First-principles data

r2SCAN run on B82-Zr2Al (P63/mmc), (10-10) surface, ending in half a plane of Zr over ZrAl finished: scalar surface stress ½ Tr f (positive if tensile) = 0.9 N/m
r²SCAN+rVV10 run on AgMgSn2Te4 (P2/m), (100) surface, top layer a half layer of AgMg, then 2 Te finished: scalar surface stress ½ Tr f (positive if tensile) = -0.7 N/m
r²SCAN+rVV10 run on La3Ge3Cl2 (C2/m), (001) surface, top layer Ge, then Cl finished: scalar surface stress ½ Tr f (positive if tensile) = 1.5 N/m
r2SCAN run on FeB (I41/amd), (001) surface, ending in Fe over B finished: scalar surface stress ½ Tr f (positive if tensile) = 2.4 N/m